{"formula": "reaction dmap* → CH3N(CH2)CH2CH(CH3)O* + H* on Ni-terminated δ-Ni2Si(100) (axes b < a < c)", "case": "dmap: 1-dimethylamino-2-propoxide", "xc": "r2SCAN+rVV10//rev-vdW-DF2", "remark": "not checked against measurements", "reaction energy (each species adsorbed separately) [eV]": 0.38}
{"formula": "InP(100)-(2×2), ending in P dimers with one H each", "case": "etch step *In + *PH2 + HF(g) → *In-F + PH3(g) (HF turning PH2 into PH3; once the site has reacted with 1 HF), 1.39 nm² surface cell", "xc": "r2SCAN+rVV10", "remark": "not checked against measurements; other bonds change too", "reaction energy (from the separated reactants to the separated products, at the best site found) [eV]": 1.50}
{"formula": "Mo(CH3C(CH2)(CH3)N)* → Mo* + CH3C(CH2)(CH3)N* on the Si-terminated Mo5Si3(110) surface", "xc": "rev-vdW-DF2", "remark": "this method puts whole depositions too far uphill", "reaction energy (each species adsorbed separately) [eV]": 0.39}
{"formula": "reaction Rh(acac)(CO)2* → Rh(acac)(CO)* + CO* on Rh(111)", "case": "acac: acetylacetonate", "xc": "r2SCAN+rVV10//rev-vdW-DF2", "remark": "this method puts whole depositions too far uphill; the slab's lower magnetic state isn't used", "reaction energy (each species adsorbed separately) [eV]": -0.10}
{"formula": "amorphous SrTiO3", "case": "reaction Ti-O + H2O → Ti-OH + H-O of one molecule with one Ti-O bond, at one 1.8 Å bond picked for a low transition state, with the attacked Ti bonded to 5 O, and the leaving O to 1 Ti and 3 Sr at angles of 94°, 105° and 156° to the bond", "xc": "rev-vdW-DF2 on r2SCAN+rVV10 geometries", "remark": "the same calculation in r2SCAN+rVV10 missed its lab check on reaction energies; a learned potential made the glass; other bonds change too; the search is unsure in glasses with a metal; the molecule splits at another bond first; the attacked bond doesn't fully break", "reaction energy (from the free gas and the empty glass, negative if favourable) [eV]": -0.76}
{"formula": "reaction Ti(N(CH3)2)2Cl2* → Ti(N(CH3)2)Cl2* + N(CH3)2* on Al-terminated Al3Ti(110)", "xc": "rev-vdW-DF2", "remark": "this method puts whole depositions too far uphill", "reaction energy (each species adsorbed separately) [eV]": -0.13}
{"formula": "dissociation of adsorbed CCHO into adsorbed CCO and H on Ru(10-15)", "xc": "rev-vdW-DF2", "remark": "not checked against measurements", "reaction energy (each species adsorbed separately) [eV]": 0.09}
{"formula": "H-passivated 4H-SiC(0001) with one H atom per top-layer Si", "case": "reaction Si-H* + Hf(NMe2)4 → Si-Hf(NMe2)3* + HNMe2 (Hf(NMe2)4 = tetrakis(dimethylamido)hafnium), 0.98 nm² supercell", "xc": "ωB97M-V//r2SCAN+rVV10", "remark": "not checked against measurements; on the hexagonally stacked one of this polytype's two terraces", "reaction energy (from the separated reactants to the separated products) [eV]": 0.16}